When Y substituting for Zr in ZrV2O7 in Pa-3 (1 in 4) is calculated with DFT (r2SCAN), the net spin magnetic moment per cell is 1 μB and the max. atomic spin moment ms is 0.055 μB. We ran DFT (r2SCAN) on substitutional Hf on the Nb site (HfNb) in rhombohedral Mg2ScNbO6 in R3 (1 in every 4 substituted) and found that its net spin magnetic moment per cell is 1 μB and its max. atomic spin moment ms is 0.174 μB. We ran DFT (LDA) on a neutral Br vacancy defect (VBr) in tetragonal CuGaBr4 in I-4 (30-atom host supercell) and found that its net spin magnetic moment per cell is 1 μB and its max. atomic spin moment ms is 0.226 μB. When a neutral H vacancy defect (VH) in tetragonal Cs2PdH2 in I4/mmm (25-atom host supercell) is calculated with optPBE-vdW, the net spin magnetic moment per cell is 0.999 μB and the max. atomic spin moment ms is 0.178 μB. When a neutral In vacancy defect (VIn) (next to 1 In, 2 S and 1 Se) in a sheet of In2SeS (32-atom host supercell) is calculated with WC, the net spin magnetic moment per cell is 0.982 μB and the max. atomic spin moment ms is 0.168 μB. We ran DFT (LDA) on substitutional Cu on the Pb site (CuPb) in trigonal Pb3Ga3Ge2SbO14 in P321 (1 in every 6 substituted) and found that its net spin magnetic moment per cell is 1 μB and its max. atomic spin moment ms is 0.585 μB. We ran DFT (PBEsol) on substitutional Ga on the Sn site (GaSn) in trigonal MgPbSnSe3 in P3m1 (1 in every 4 substituted) (remark: doubtful) and found that its net spin magnetic moment per cell is 0.212 μB and its max. atomic spin moment ms is 0.052 μB. When substitutional Al on the Mn site (AlMn) in tetragonal RbK2Mn2F7 in I4/mmm (1 in every 4 substituted) is calculated with WC (remark: not the ground state; doubtful: the moment doesn't fit the electron count, so bands are partly filled on this k-mesh), the net spin magnetic moment per cell is 14.46 μB and the max. atomic spin moment ms is 4.531 μB. When a neutral Ta vacancy defect (Va_Ta) (site 2 of 2) in trigonal Ta2WVS8 in P3m1 (36-atom host supercell) is calculated with DFT (PBEsol) (remark: doubtful), the net spin magnetic moment per cell is 0.000 μB. We ran r²SCAN+rVV10 on a neutral In vacancy in InGa2Al3P6 in P3m1 (48-atom cell) (remark: doubtful) and found that its net spin magnetic moment per cell is 1.017 μB. When substitutional N on the O site (N_O) (site 4 of 4) in monoclinic Ti3VO8 in P2/m (1 in every 32 substituted) is calculated with DFT (r2SCAN), the net spin magnetic moment per cell is 3 μB and the max. atomic spin moment ms is 0.850 μB. We ran DFT (r2SCAN) on a neutral I vacancy (next to 1 Cs, 3 In and 2 K) in CsKIn2I4 in P2/m (32-atom cell) and found that its net spin magnetic moment per cell is 1 μB and its max. atomic spin moment ms is 0.157 μB.